First-principles data

r2SCAN-D4//ωB97X-D3(BJ) gives the reaction MoCl2(CO)3(g) + e⁻ → MoCl2(CO)2(g) + CO⁺(g) + 2e⁻ (remark: not checked against measurements; a ground state's spin is unsure) a thermodynamic threshold energy at 0 K of 14.89 eV.

a collision-limit estimate on ωB97M-V//PBE0-D3(BJ) predicts that the gas-phase reaction NbHF4 → NbF4 + H (remark: not checked against measurements) has an upper limit of log10 k∞ (k∞ in s⁻¹) at 200 °C of -8.3, an upper limit of log10 k∞ (k∞ in s⁻¹) at 300 °C of -3.9 and an upper limit of log10 k∞ (k∞ in s⁻¹) at 400 °C of -0.9.

r²SCAN gives V_O with 2 added H near the a-HfO2/a-InGa3Zn2O8 interface (2.5 Å into the amorphous InGa3Zn2O8 from interface 1) (remark: one site in one model; one charge is only metastable; the glass itself may hold the carrier; the same calculation in HSE06 missed its lab check) a Fermi level above the amorphous InGa3Zn2O8 VBM at which charge states +1 and 0 have equal formation energy of 2.11 eV.

transition-state theory on optB88-vdW//r2SCAN+rVV10 predicts that the reaction Hf(NMe2)4 → C8H23HfN4* + H* (by C-H scission, on the surface's metal atoms; Hf(NMe2)4 = tetrakis(dimethylamido)hafnium) on Ru(0001), with a quarter layer of O in hcp hollows (2×2) (1.01 nm² cell, gas at 10 Pa) (remark: r2SCAN+rVV10 missed its lab check on sticking probabilities; crowded by its periodic images; with estimated vibrations) has an activation energy for reaction out of the adsorbed state from the Arrhenius equation at 250 °C of 0.67 eV, a log10 of the rate constant from the adsorbed state in s⁻¹ at 250 °C of 8.0, a log10 of the rate constant of the reverse reaction in s⁻¹ at 250 °C of 12.8 and a lg of the reactive collision probability at the surface at 250 °C of 0.0.

r2SCAN+rVV10 predicts that the fcc Ir(111) / one sheet of 2H-TaS2 / fcc Ir(111) junction (listed from the bottom up, matched at 13:9:13 surface cells, strained by up to 1%, each crystal's close-packed rows turned from the last one's by 14° then 14°, the two leads twinned, taking the sheet's zigzag rows) (remark: an idealized interface) has an interlayer spacing (between the lower Ir and the 2H-TaS2) of 2.27 Å, a shortest Ir-S distance (between the lower Ir and the 2H-TaS2) of 2.33 Å and a shortest Ir-Ta distance (between the lower Ir and the 2H-TaS2) of 3.81 Å.

HSE06-D3(BJ)//r2SCAN+rVV10 gives the etch step (*N)2SiF2 + Cl2(g) → (*N)SiClF2 + *NCl (Cl2 breaking the Si-N back bond; once the site has reacted with 1 HF; the site also has a dative bond to *NH2) on NH2/NH-terminated β-Si3N4(0001) (6.0 and 6.0 nm⁻², respectively) (1.50 nm² cell) (remark: r2SCAN+rVV10 missed its lab check on barriers; a higher saddle may lie on the way; a lower path may exist) an E(TS) − E(adsorbed state) of 1.50 eV, an E_TS relative to the separated reactants of 1.08 eV, an energy barrier of the back reaction from an intermediate of 1.18 eV and a largest cumulative energy rise between any state and a later one on the reaction pathway of 1.50 eV.

HSE06 on r2SCAN geometries predicts that interstitial Zn at the As core of the 90° Shockley partial in GaAs in F-43m (Burgers vector 1/6⟨112⟩, line along ⟨110⟩, glide plane (111), core structure: glide set, with the double-period reconstruction, one defect per 16.0 Å of line) (remark: the same calculation in r2SCAN missed its lab check in Si; the core shifts or is rebuilt, so it depends on the defects' spacing; includes the potential of a charged line, which depends on the cell) has a defect–dislocation binding energy at midgap E_F, q = -2 at the core and q = +2 in the bulk, positive for attraction of 2.02 eV.

scalar-relativistic r2SCAN predicts that an isolated pair of neutral K and Cu atoms (lowest electronic state found, positive if the Cu end is positive) has an electric dipole moment at an internuclear distance of 0.2 Å of 0.86 D, an electric dipole moment at an internuclear distance of 0.25 Å of -4.47 D, an electric dipole moment at an internuclear distance of 0.3 Å of -4.65 D, an electric dipole moment at an internuclear distance of 0.35 Å of -4.88 D, an electric dipole moment at an internuclear distance of 0.4 Å of -2.29 D and an electric dipole moment at an internuclear distance of 0.45 Å of -3.23 D.

r2SCAN + T-matrix and Boltzmann transport predicts that Zn on the Si site (Zn_{Si}) in 4H-SiC in P6_3mc (4H polytype, hexagonal (h) Si site, charge -2, no free-carrier scattering, 1e20 defects/cm³, averaged over directions) (remark: this method missed its lab check on dopants that give free carriers; the defect's scattering is probably a little low) has a lattice thermal conductivity at 300 K with defect scattering from force-constant changes only of 307 W m-1 K-1.

r2SCAN+rVV10 predicts that Gd-substituted wurtzite GaN (16.7% cation-site substitution) ((0001) film at +2% biaxial strain, one quasi-random Ga40Gd8N48 cell, single domain) (remark: not checked against measurements) has a C11 of 261 GPa, a C12 of 111 GPa, a C13 of 102 GPa, a C33 of 264 GPa and a C44 of 80 GPa.

HSE06 gives interstitial H in amorphous InGaZnO4 (cooling rate of 270 × 10¹² K/s) (168-atom sample no. 5, Fermi level at the conduction band minimum, against ½H2) (remark: a learned potential made the glass; not checked against measurements) an E_f at the most stable site (q = +1) of -1.01 eV and a lowest formation energy over sites at charge -1, considering only hydride configurations at -1 of 0.25 eV.

DD-RSH-CAM predicts that interstitial Ag in anatase TiO2 in I41/amd (remark: a lower state may be missing; this method missed its lab check on levels) has an emission linewidth at 300 K for hole capture by the +1 charge state of 0.70 eV.